DFT results

* ScSbSe3 [R3m], sheet, 1 layer: DFT-HSE06 calculated bandgap energy 1.63 eV
* ordered AlAs0.5Sb0.5 [C2/m], Ge-on-Sb substitution, 1 of 18 replaced: optPBE-vdW (remark: doubtful: it includes the strain energy of another functional's geometry) substitution energy 0.31 eV
* Ge2Bi2Se5(010) surface [Cm], film thickness 11.5 Å: DFT-HSE06 calculated lowest direct bandgap 1.475 eV
* Ti6Rh7Al16 [Fm-3m], Au-on-Rh substitution (site 1 of 2), 1 of 7 replaced: r2SCAN+rVV10 DOS within ~0.4 eV of EF 0.396 states/eV per atom